DFT results

With PET-MAD-S 1.6 (machine-learned potential), we obtain for Ag2CdGeSe2Te2 (space group No. 5) (+1% uniaxial strain along [010]) a volume per atom of 29.2 A^3/atom.
Calculations on Cd4HgTe5 (space group Imm2) with Stillinger-Weber (force field) yield a bulk modulus B of 43 GPa.
With PBEsol, we obtain for ZrPtSn (space group No. 189) a frequency of the lowest Γ-point optical mode (negative values denote imaginary frequencies) of -62.34 cm-1.
With BEEF-vdW, we obtain for Hf3Al2B4 (space group R32) (-1.6% uniaxial strain along [1-100]) an electronic density of states near the Fermi level (within about 0.2 eV) of 0.134 states/eV per atom, an E_strain of 2.861 meV atom⁻¹ and a σ_uniaxial (tensile > 0) of -4.633 GPa.
Calculations on Li4AgCl5 (space group R3m) with r2SCAN yield an E_form of -1.77 eV atom⁻¹.
With vdW-DF2, we obtain for NiAu2Cu (space group Pmmm) an electronic density of states near the Fermi level (within about 0.2 eV) of 0.577 states/eV per atom and a Fermi velocity averaged over the Fermi surface of 4.654 10⁵ m/s.
Calculations on Ti3Ru2Zn (space group No. 123) with PBEsol yield a volume per atom of 14.4 A^3/atom.
With PBEsol, we obtain for MgZnO2 (space group No. 160) (-4.5% uniaxial strain along [11-20], other dimensions held) an E_strain of 17.25 meV atom⁻¹ and a σ_uniaxial (tensile > 0) of -10.26 GPa.
Calculations on TiNb (space group No. 221) with r2SCAN yield a volume per atom of 17.3 A^3/atom.
With LDA, we obtain for InTaF6 (space group Fm-3m) a mean high-frequency relative permittivity of 2.200, a polarization-averaged long-wavelength refractive index of 1.483 and a double refraction (ne − no) of 0.000.
With r2SCAN, we obtain for B3N2P (space group No. 119) (at 6 GPa) (remark: without LO-TO splitting) a highest optical phonon frequency at Γ of 1071 cm-1.
With MACE-MPA-0 (machine-learned potential), we obtain for K4OBrI (space group No. 107) a bulk modulus B of 14 GPa.